First-principles data

rev-vdW-DF2//r2SCAN+rVV10 predicts that the reaction Ta-O-H* + SiH3(NiPr2) → Ta-O-SiH3* + HNiPr2 (next cycle's ligand exchange; following O-H* + TaCl5 → O-TaCl4* + HCl and then O-TaCl4* + H2O → O-TaCl3(OH)* + HCl and then O-TaCl3(OH)* + H2O → O-TaCl2(OH)2* + HCl and then O-TaCl2(OH)2* + H2O → O-TaCl(OH)3* + HCl and then O-TaCl(OH)3* + H2O → O-Ta(OH)4* + HCl; the grafted Ta is bonded to one O and one OH of the surface) on OH-terminated α-cristobalite SiO2(101) with 4.9 OH nm⁻² as single silanols (A_cell = 1.63 nm²) (remark: r2SCAN+rVV10 missed its lab check on barriers; a barrierless path may exist; a higher saddle may lie on the way; the saddle covers only a later part of the step) has an activation barrier (from the start of the path) of 0.06 eV, a transition-state energy (relative to the separated reactants) of -0.98 eV and an overall barrier (largest rise from any state to a later one, desorption included) of 0.49 eV.

ωB97M-V//r2SCAN+rVV10 predicts that the etch step *GaCl2 + HCl(g) → *GaCl2-Cl + H (on 1 N), where Cl is shared with Ga and Ga (HCl splitting its H-Cl bond) on GaN(0001) at θ(Cl) = 0.75 ML with respect to top-layer Ga (1.05 nm² slab cell) (remark: not checked against measurements; a higher saddle may lie on the way; a lower path may exist; the polar slab has an unscreened field; the saddle covers only a later part of the step) has an activation barrier (from the adsorbed state) of 2.27 eV, a transition-state energy (relative to the separated reactants) of 2.07 eV and an overall barrier (largest rise from any state to a later one) of 2.27 eV.

HSE06-D3(BJ)//r2SCAN+rVV10 predicts that the reaction AlMe2* → AlMe* + Me* (further dissociation; following AlMe3 → AlMe2* + Me*; the grafted Al is bonded to two Si of the surface) on bare Si(100), with buckled dimers (p(2×2)) (1.18 nm² cell) (remark: not checked against measurements) has an activation barrier of 0.51 eV and a reverse barrier of 1.31 eV.

HSE06-D3(BJ)//r2SCAN+rVV10 predicts that the reaction H2O(g) → OH* + H* (dissociative adsorption) at the two atoms of one dimer (bare Ge and bare Ge) on chlorine-passivated (2×1) reconstruction of the germanium (001) surface, outside the reaction site (in-plane supercell area 2.56 nm²) (remark: r2SCAN+rVV10 missed its lab check on barriers) has an activation barrier (from the adsorbed state) of 1.29 eV, a transition-state energy (relative to the separated reactants) of 0.19 eV and a reverse barrier of 1.46 eV.

RPBE//r2SCAN+rVV10 gives the reaction Br* + H* → HBr(g) (recombinative desorption) at the two atoms of the upper terrace's last dimer (Si-Br and Ge-H) on otherwise uncovered (2×1) Si(001) with SB steps in the rebonded configuration (in-plane supercell area 4.73 nm²) (remark: r2SCAN+rVV10 missed its lab check on barriers; a structure isn't fully relaxed; no saddle was found; other bonds change too; the steps were kept buckled, though a level form with spins is lower in some methods) an activation barrier of 1.84 eV and an overall barrier (largest rise from any state to a later one, desorption included) of 2.07 eV.

r2SCAN+rVV10 predicts that the reaction Si2H6(g) → SiH3* + SiH3* (dissociative adsorption; SiH3 goes to the Ga atom and SiH3 to the As atom) at two top atoms that face each other across a trough (bare Ga and bare As) on GaAs(110) surface without adsorbates (in-plane supercell area 1.35 nm²) (remark: this method missed its lab check on barriers) has an activation barrier (from the adsorbed state) of 1.60 eV, a transition-state energy (relative to the separated reactants) of 0.98 eV, a reverse barrier of 1.38 eV and an overall barrier (largest rise from any state to a later one) of 1.60 eV.

r2SCAN+rVV10 predicts that the reaction C2H5* + H* → C2H6(g) (recombinative desorption) at two bonded surface atoms (Al-C2H5 and Sb-H) on otherwise clean AlSb(110) (1.61 nm² cell) (remark: this method missed its lab check on barriers) has an activation barrier of 1.10 eV and a reverse barrier (from the adsorbed products) of 1.49 eV.

r2SCAN+rVV10 predicts that the etch step (*N)3Si(OH) + H2O(g) → (*N)2Si(OH)2 + *NH (H2O breaking the Si-N back bond, with a neighbouring group of the surface as the proton's relay) on β-Si3N4(10-10) with 4.5 NH2 and 4.5 NH per nm² (1.32 nm² cell) (remark: this method missed its lab check on barriers) has an activation barrier (from the adsorbed state) of 2.75 eV, a transition-state energy (relative to the separated reactants) of 2.13 eV and a reverse barrier of 2.43 eV.